Formula  Case  Functional  Remark  Result
bond-breaking step CH$_{3}$CH$_{2}$OH* → CH$_{3}$CHOH* + hydrogen adatom on molybdenum (110) with a preadsorbed PF$_{3}$ density of 3.6 nm⁻²  periodic surface cell of 1.12 square nanometres  harmonic transition-state theory on rev-vdW-DF2  this method missed its lab check on clean surfaces' barriers  log10 of the forward rate constant in s⁻¹ at 200 °C 6.3; log10 of the forward rate constant in s⁻¹ at 300 °C 7.4; log10 of the forward rate constant in s⁻¹ at 400 °C 8.2; log10 of the site-normalized backward rate constant in s⁻¹ at unit coverages, 300 °C 3.6
the reaction Al(Me-amd)(CH3)* → Al(Me-amd)* + CH3* on Al/Ru-terminated RuAl(110)  Me-amd: N,N'-dimethylacetamidinate  harmonic transition-state theory on rev-vdW-DF2  this method missed its lab check on barriers  log10 of the forward rate constant in s⁻¹ at 200 °C 11.8; log10 of the forward rate constant in s⁻¹ at 300 °C 11.9; log10 of the forward rate constant in s⁻¹ at 400 °C 12.1; log10 of the site-normalized backward rate constant in s⁻¹ at unit coverages, 300 °C 11.4
the reaction AlH3(N(CH3)3)* → AlH2(N(CH3)3)* + H* on Al-terminated Al3Ti(110) precovered with 3.6 CH3CH(CH3)O per nm²  1.4 nm² cell  harmonic transition-state theory on RPBE//rev-vdW-DF2  the layer rearranges into a higher form than its reference, and a lower one may exist; may be too fast, as any rise to the separated fragments isn't counted; the reactant is unbound in this method, so this means little  log10 of the forward rate constant in s⁻¹ at 200 °C 13.0; log10 of the forward rate constant in s⁻¹ at 300 °C 13.1; log10 of the forward rate constant in s⁻¹ at 400 °C 13.1
the reaction cyclo[C(CHC)CH(O)CHCCH]* → CHCCHCH(O)CCHC* on Rh(100)  -  harmonic transition-state theory on optB88-vdW//rev-vdW-DF2  the same calculation in rev-vdW-DF2 missed its lab check on barriers  log10 of the forward rate constant in s⁻¹ at 200 °C 5.2; log10 of the forward rate constant in s⁻¹ at 300 °C 6.6; log10 of the forward rate constant in s⁻¹ at 400 °C 7.6; log10 of the reverse rate constant in s⁻¹ at 300 °C 2.1
SiH$_{2}$Cl$_{2}$* dissociation to SiH$_{2}$Cl* + Cl* over F-precovered (15.4 nm⁻²), Si-terminated C54-TiSi$_{2}$(111)  periodic surface cell of 1.36 square nanometres  harmonic transition-state theory on rev-vdW-DF2  this method missed its lab check on clean surfaces' barriers; the surface itself rearranges; the layer rearranges into a lower form than its reference; the layer has a lower arrangement that the search missed; counts from the reactant's rearranged layer; may include a further rebuilding of the surface  log10 of the forward rate constant in s⁻¹ at 200 °C -5.6; log10 of the forward rate constant in s⁻¹ at 300 °C -2.7; log10 of the forward rate constant in s⁻¹ at 400 °C -0.6
reaction SiO* → O* + Si* on Si-terminated Mo3Si(110) precovered with 17.7 Si per nm²  periodic surface cell of 1.35 square nanometres  harmonic transition-state theory on optB88-vdW//rev-vdW-DF2  the same calculation in rev-vdW-DF2 missed its lab check on clean surfaces' barriers; the surface itself rearranges; the barrier may be too high, as the path starts above the reactants' lowest state; the search may have missed a lower arrangement of the layer  log10 of the forward rate constant in s⁻¹ at 200 °C 2.8; log10 of the forward rate constant in s⁻¹ at 300 °C 4.6; log10 of the forward rate constant in s⁻¹ at 400 °C 5.8; log10 of the site-normalized backward rate constant in s⁻¹ at unit coverages, 300 °C 3.0
CH$_{3}$OH* → CH$_{3}$* + OH* on CO/Ru(10$\bar{1}$5) (CO precoverage = 8.9 nm⁻²)  periodic surface cell of 1.35 square nanometres  harmonic transition-state theory on RPBE//rev-vdW-DF2  the layer rearranges into a higher form than its reference, and a lower one may exist; the search may have missed a lower arrangement of the layer; the reactant is unbound in this method, so this means little  log10 of the forward rate constant in s⁻¹ at 200 °C -2.7; log10 of the forward rate constant in s⁻¹ at 300 °C 0.2; log10 of the forward rate constant in s⁻¹ at 400 °C 2.2
the reaction CH2C* → CHC* + H* on Al-terminated NiAl(100)  -  harmonic transition-state theory on RPBE//rev-vdW-DF2  -  log10 of the forward rate constant in s⁻¹ at 200 °C 3.6; log10 of the forward rate constant in s⁻¹ at 300 °C 5.3; log10 of the forward rate constant in s⁻¹ at 400 °C 6.4; log10 of the site-normalized backward rate constant in s⁻¹ at unit coverages, 300 °C 4.5
the reaction SiI3N(CH3)2* → N(CH3)2* + SiI3* on Si-terminated Mo5Si3(110)  -  harmonic transition-state theory on RPBE//rev-vdW-DF2  the path may rise further; only an estimate, as no saddle converged; the reactant is unbound in this method, so this means little  log10 of the forward rate constant in s⁻¹ at 200 °C 10.7; log10 of the forward rate constant in s⁻¹ at 300 °C 10.9; log10 of the forward rate constant in s⁻¹ at 400 °C 11.1
SiH$_{2}$Cl$_{2}$* → SiH$_{2}$Cl* + Cl* elementary reaction on Si-terminated CoSi$_{2}$ ((111) facet) with 4.0 cyclopentadienyl groups per nm² preadsorbed  periodic surface cell of 1.49 square nanometres  harmonic transition-state theory on optB88-vdW//rev-vdW-DF2  the same calculation in rev-vdW-DF2 missed its lab check on clean surfaces' barriers; the layer has a lower arrangement that the search missed; the barrier may be too low, as DFT didn't follow the whole path  log10 of the forward rate constant in s⁻¹ at 200 °C -4.9; log10 of the forward rate constant in s⁻¹ at 300 °C -1.8; log10 of the forward rate constant in s⁻¹ at 400 °C 0.4; log10 of the reactive sticking probability at 300 °C, assuming no blocking by the layer -12.8
reaction HfHCpN* → HfH(Cp)* + N* on Hf/N-terminated HfN(100)  -  harmonic transition-state theory on RPBE//rev-vdW-DF2  -  log10 of the forward rate constant in s⁻¹ at 200 °C -14.7; log10 of the forward rate constant in s⁻¹ at 300 °C -9.9; log10 of the forward rate constant in s⁻¹ at 400 °C -6.6; log10 of the site-normalized backward rate constant in s⁻¹ at unit coverages, 300 °C 12.0
the reaction cyclo[C(CH3)(SiCl)CHCHCHCH]* → (MeCp)* + SiCl* on Si-terminated PtSi(011) (axes b < a < c)  -  harmonic transition-state theory on RPBE//rev-vdW-DF2  the surface itself rearranges  log10 of the forward rate constant in s⁻¹ at 200 °C 8.4; log10 of the forward rate constant in s⁻¹ at 300 °C 9.3; log10 of the forward rate constant in s⁻¹ at 400 °C 10.0
the reaction MoN(CO)2* → Mo(CO)2* + N* on Mo/N-terminated β-Mo2N(001)  -  harmonic transition-state theory on RPBE//rev-vdW-DF2  -  log10 of the forward rate constant in s⁻¹ at 200 °C 5.2; log10 of the forward rate constant in s⁻¹ at 300 °C 6.7; log10 of the forward rate constant in s⁻¹ at 400 °C 7.7
bond cleavage in IrCl(CO)$_{3}$* yielding Ir(CO)$_{3}$* and Cl* on the Al/Ir-terminated (110) facet of IrAl decorated with Ir adatoms at 15.6 nm⁻²  periodic surface cell of 1.02 square nanometres  harmonic transition-state theory on rev-vdW-DF2  this method missed its lab check on clean surfaces' barriers; it may split as it lands; may be too fast, as any rise to the separated fragments isn't counted  log10 of the forward rate constant in s⁻¹ at 200 °C 11.4; log10 of the forward rate constant in s⁻¹ at 300 °C 11.6; log10 of the forward rate constant in s⁻¹ at 400 °C 11.8
dissociation SiH$_{2}$I$_{2}$* → SiHI$_{2}$* + H* on the mixed Ru/Si-terminated RuSi(110) surface (CsCl structure) precovered with 2.1 tmm per nm²  0.97 nm² cell, tmm: trimethylenemethane  harmonic transition-state theory on optB88-vdW//rev-vdW-DF2  the same calculation in rev-vdW-DF2 missed its lab check on clean surfaces' barriers; the surface itself rearranges; the layer rearranges into a higher form than its reference, and a lower one may exist; it may split as it lands; the barrier may be too low, as DFT didn't follow the whole path  log10 of the forward rate constant in s⁻¹ at 200 °C 12.2; log10 of the forward rate constant in s⁻¹ at 300 °C 12.3; log10 of the forward rate constant in s⁻¹ at 400 °C 12.4
elementary step H$_{2}$O* → OH* + H* on the Ir(111) surface precovered by 2.5 Me-amd nm⁻²  1.61 nm² cell, Me-amd: N,N'-dimethylacetamidinate  harmonic transition-state theory on rev-vdW-DF2  this method missed its lab check on clean surfaces' barriers  log10 of the forward rate constant in s⁻¹ at 200 °C 4.0; log10 of the forward rate constant in s⁻¹ at 300 °C 5.3; log10 of the forward rate constant in s⁻¹ at 400 °C 6.1; log10 of the site-normalized backward rate constant in s⁻¹ at unit coverages, 300 °C 8.1; log10 of the reactive sticking probability at 300 °C, assuming no blocking by the layer -4.3